gas-phase reaction between MoO2Cl2 and HBr yielding the addition product MoO(OH)BrCl2 by ωB97X-D3(BJ) -> Hirshfeld charge on the Mo in the first reactant 0.89 e, H-Br distance (reacting bond in the second reactant) 1.42 Å, H-Br Mayer bond order (reacting bond in the second reactant) 0.99